* O interstitial in amorphous In-Ga-Zn-O (In:Ga:Zn = 1:1:2), at a site where it rests at charge 0 as a peroxide ion, with O bonded to Zn at 2.01 Å, In at 2.17 Å, and O bonded to Zn at 1.97 Å, In at 2.29 Å: HSE06 (relaxed in HSE06) (remark: a learned potential made the glass; not checked against measurements, and a related check on crystals missed; one site in one model; includes a lasting rearrangement of the glass) (0/−1) acceptor level below the conduction band 0.66 eV, (−1/−2) double acceptor level below the conduction band 1.25 eV, (0/−2) transition level above the valence band 1.61 eV, (0/−1) acceptor level above the valence band 1.91 eV, (−1/−2) double acceptor level above the valence band 1.32 eV
* reactant complex of the gas-phase oxidative addition Rh(C2H4)Cp + CH3OH → RhH(C2H4)(CH3O)Cp, singlet: PBE0-D3(BJ)//ωB97X-D3(BJ) (remark: not checked against measurements) ΔH(298 K) relative to separated reactants -63.6 kJ mol⁻¹
* 3C-SiC (space group #216), Mg interstitial, charge +2, no free-carrier scattering, 1e20 defects/cm³: r²SCAN + T-matrix and Boltzmann transport (remark: this method missed its lab check on dopants that give free carriers; the defect's scattering is probably a little low; may not be converged in the phonon mesh) lattice thermal conductivity reduction at 300 K 45 %, excess thermal resistivity at 300 K 1.6 m K/kW
* CuAl (space group #12), antisite Al on the Cu sublattice, the 4i Cu site whose nearest neighbor is Al at 2.38 Å, cell with β = 125°: r²SCAN + dilute-defect thermodynamics (remark: not checked against measurements) effective defect formation energy in the stoichiometric compound at low temperature 0.68 eV
* a-InGaZnO4 obtained at a quenching rate of 3 K ps⁻¹, Zn atom (neighbours O at 1.94, 1.99 and 2.01 Å; H at 1.69 Å; nearest metal Zn at 2.88 Å; 1.69 Å from the defect) at interstitial H (charge -1; as H on metal; nearest metals Zn at 1.7 Å, Zn at 1.9 Å, In at 2.2 Å, Ga at 2.7 Å and Ga at 3.1 Å): DFT-r2SCAN (remark: not checked against measurements; a learned potential made the glass; usually not the lowest form at this charge; includes a lasting rearrangement of the glass; without the cell's charged background, about 0.2 eV higher per unit of positive charge; with the core hole its sign may differ) initial-state Zn 1s core-level binding energy shift relative to the Zn average in the defect-free film 0.47 eV, initial-state Zn 1s core-level binding energy shift relative to the same atom in the defect-free structure 0.45 eV
* GaN (space group #186), Fe replacing Ga at an edge-type threading dislocation with an a-type Burgers vector, Burgers vector 1/3⟨11-20⟩, line along [0001], glide plane (1-100), core structure: 5/7 ring, one defect per 10.4 Å of line: HSE06 on r²SCAN geometries (remark: the same calculation in r2SCAN missed its lab check in Si) segregation energy to the dislocation with E_F at VBM + 1.6 eV, sign chosen so that positive means attraction 1.09 eV, segregation energy to the dislocation with E_F at VBM + 2.8 eV, sign chosen so that positive means attraction 0.92 eV
* electron-impact ion-pair formation from gas-phase TiClBr giving TiBr⁺ and Cl⁻: ωB97M-V//ωB97X-D3(BJ) (remark: not checked against measurements) thermochemical threshold E_th(0 K) 8.33 eV
* tetragonal (P42/nmc) ZrO2 with Al on 6.25% of the cation sites and compensating vacancies on 1.56% of the O sites, clamped to the polar phase's (111) plane at +2% biaxial strain, in its own lowest orientation, one quasi-random Zr30Al2O63 cell: r²SCAN+rVV10 (remark: this method missed its lab check; the tetragonal cell is distorted, and is tetragonal only on average) ⟨ε^S⟩, static relative permittivity 40.8, clamped out-of-plane static dielectric constant, with the fourfold axis tilted about 55° from the normal 31.1, lowest principal low-frequency permittivity at constant strain, electronic plus ionic 19.0, second-largest principal static permittivity at constant strain 39.6, highest principal component of the static clamped-strain permittivity 63.7
* pseudomorphic Nb on Rh(111), 3 monolayers: r²SCAN+rVV10 (remark: the slab's magnetism may be an artefact) work function Φ 5.37 eV, shortest bond from the contact layer to a substrate Rh atom 2.74 angstrom, atoms-in-molecules (AIM) charge per atom of the first layer 0.37 e, abs(m_s) per atom in the topmost layer, Hirshfeld partitioning 0.00 μ_B, top-layer d-band center, ε_d − E_F 0.87 eV
* adsorbed H2O + adsorbed Cl → adsorbed HCl + adsorbed OH on Si-terminated NiSi2(111): harmonic transition-state theory on rev-vdW-DF2 (remark: this method missed its lab check on barriers; a lower minimum lies just before the saddle) log10 of the forward rate coefficient in s⁻¹ per surface site at 200 °C, for unit coverages of the reactants 11.4, log10 of the forward rate coefficient in s⁻¹ per surface site at 300 °C, for unit coverages of the reactants 11.4, log10 of the forward rate coefficient in s⁻¹ per surface site at 400 °C, for unit coverages of the reactants 11.4
* β-Si3N4(0001) with 6.0 OH/nm² and 6.0 NH/nm², reaction O-[C3H9Si]* + MoO2Cl2 → O-MoOCl2(O[C3H9Si])* at a full inhibitor layer of (dimethylamino)trimethylsilane (bound by SiMe3(NMe2) + H* → SiC3H9* + C2H7N; 2.0 per nm²), less one molecule per cell,, 1.50 nm² cell: optB88-vdW//r²SCAN+rVV10 (remark: not checked against measurements; an unconfirmed saddle; the slab has a lower form) transition-state energy relative to the separated reactants 1.79 eV, surface reaction barrier starting from the adsorbed state 2.56 eV
* CoCp2 adsorbed on bare Ge(100), with buckled dimers (p(2×2)), coverage 0.78 per nm², intact: HSE06-D3//r²SCAN+rVV10 (remark: the same calculation in r2SCAN+rVV10 missed its lab check; partly dissociated, with a bond stretched by over 18%; a dense layer's value rather than a lone molecule's) adsorption energy E_ads (negative = exothermic) -1.51 eV
* α-AlF3(01-12) at its fivefold-coordinated site, reaction Al* + 3 F* + HBr(g) → Al vacancy + AlF2Br(g) + HF(g) at a top Al atom (originally bonded to 5 F), 1.92 nm² cell: RPBE//r²SCAN+rVV10 (remark: r2SCAN+rVV10 missed its lab check on which materials etch) overall reaction energy per atom removed 3.43 eV
* MoOBr4 adsorbed on Si-terminated tetragonal MoSi2(112): optB88-vdW//rev-vdW-DF2 (remark: the same calculation in rev-vdW-DF2 missed its lab check; the surface itself rearranges; some starts fell apart, so it may be short-lived) E_ads (negative if bound) -3.56 eV, ΔE_form (ref. Mo(s), HBr(g), H2O(g), H2(g)) -4.97 eV
* HF2⁻-mediated Si–O bond scission in the SiO2 model cluster SiF3-OSi(OH)3 in water, 3 further explicit waters, etchant at 1 mol/L, associative path: ωB97M-V/SMD//B3LYP-D4 (remark: this method missed its lab check) ΔG_RC relative to isolated reactants (T = 25 °C) 2.2 kJ mol⁻¹, ΔG‡(TS1) vs. separated reactants (Si–F formation + H transfer, 25 °C) 6.7 kJ mol⁻¹, Gibbs energy change from the separated reactants to the first intermediate (adduct) at 25 °C -34.8 kJ mol⁻¹, ΔG(TS2, Si–F formation + H transfer) vs. separated reactants at 25 °C -11.2 kJ mol⁻¹, second-intermediate free energy referenced to the free reactants (adduct, 25 °C) -33.0 kJ mol⁻¹, G(INT3, adduct) − G(separated reactants) at 25 °C -49.5 kJ mol⁻¹
* dissociation of adsorbed Mo(NH3)Cl4 into adsorbed Mo(NH2)Cl4 and H on Mo/N-terminated β-Mo2N(001): rev-vdW-DF2 (remark: this method missed its lab check) forward barrier E_a,fwd, referenced to the adsorbed reactant 1.28 eV